Simulation summary

With r²SCAN, we obtain for the (110) surface of Ti2MoAl (space group P4/mmm) (9.1 Å film) a surface energy of 2.26 J/m².
With GGA-PBEsol, we obtain for a (100)-oriented surface of Y3Ge2 (space group P4/mbm, no. 127) (thickness t = 3.8 Å) a surface energy of 1.51 J/m².
Calculations on a (001)-oriented surface of SrNi2In2 (space group C2/m, no. 12) (thickness t = 9.6 Å) with WC (remark: doubtful: it includes the strain energy of another functional's geometry) yield a surface energy of 1.24 J/m².
Calculations on a (001)-oriented surface of ordered KTe0.5Se1.5 (space group P2_1/c, no. 14) (thickness t = 18.8 Å) with HSE06 yield a surface energy of 0.10 J/m².